β-Ga2O3(001)/LaGa2 interface; r2SCAN meta-GGA; areal energy density of the interface: -0.58 J/m²
a-Pr2Zr2O7 deposited on 4H-SiC; dielectric-dependent PBE0 (remark: a learned potential made the glass; 4f levels left out); calculated insulator band gap: 5.554 eV
Ni2Si(100) (Co2Si type)/Ta(110) interface; r²SCAN+rVV10; interfacial spacing d: 1.75 angstrom
BaWO4(001) (scheelite type)/Pt(001) interface; r²SCAN+rVV10; interfacial spacing d: 2.28 angstrom
2D heterostructure ZrNBr/phosphorene; HSE06 with r²SCAN's spin-orbit shift; calculated band gap of the bottom layer: 1.554 eV; calculated band gap of the top layer: 2.579 eV
Cr(110)/monolayer arsenene junction; r²SCAN+rVV10; work of separation without relaxation: 2.071 J/m²; height of the monolayer above the substrate surface: 2.243 angstrom; WF of the contact: 5.097 eV; vacuum-level shift ΔE_vac upon sheet adsorption: -0.541 eV
cubic IrP3(100)/orthorhombic SrBi2Ta2O9(100); r²SCAN+rVV10; W_sep: 1.76 J/m²; smallest cross-interface atomic separation: 1.60 angstrom; dipole-induced potential shift at the interface: 1.22 eV
B-terminated ReB2(0001) (rhenium diboride type)/Mg(0001) interface; r²SCAN+rVV10; W_sep: 2.06 J/m²; W_adh (upper limit 2 × metal surface energy): 1.33 J/m²; contact angle θ: 0 °; interfacial spacing d: 1.81 angstrom
Pbcn Mo2C(111) on Pnma YCuS2(100); r²SCAN+rVV10 with HSE06 band edges (remark: this method failed a lab check: a barrier's change between two metals on one substrate); n-type Schottky barrier height: 0.79 eV; p-type Schottky barrier height: 1.86 eV
Fm-3m Au(100) on Pnma Sn2S3(001); r²SCAN+rVV10 with HSE06 band edges (remark: this method failed a lab check: a barrier's change between two metals on one substrate); n-type Schottky barrier height: 0.42 eV; p-type Schottky barrier height: 0.80 eV
cubic SiC2N4(110)/orthorhombic Ca3SiO(100); r²SCAN+rVV10; W_sep: 1.04 J/m²; smallest cross-interface atomic separation: 2.45 angstrom; dipole-induced potential shift at the interface: 2.22 eV
cubic TiN(100)/monoclinic Bi2Se3O10(11-1); r²SCAN+rVV10; smallest cross-interface atomic separation: 2.05 angstrom; dipole-induced potential shift at the interface: -1.05 eV
cubic ZrRh3(110)/tetragonal Ti2N(111); r²SCAN+rVV10; W_sep: 5.07 J/m²; smallest cross-interface atomic separation: 2.08 angstrom; contact potential difference Φ(film) − Φ(substrate): 0.07 eV
P-4m2 Si3Ge(112) [diamond structure (110)] on F-43m ScNiBi(110); r²SCAN+rVV10; W_sep: 2.06 J/m²; smallest cross-interface atomic separation: 2.26 angstrom; dipole-induced potential shift at the interface: 1.13 eV
bilayer GeP; r²SCAN+rVV10; work of separation W_sep: 0.284 J/m²; interlayer shear stiffness: 32.5 GPa/nm; spacing between the closest atomic planes of the two layers: 1.830 angstrom
pyrite-type PdSb2(100)/cubic HfN(100); r²SCAN+rVV10; W_sep: 1.77 J/m²; smallest cross-interface atomic separation: 2.88 angstrom; contact potential difference Φ(film) − Φ(substrate): 2.58 eV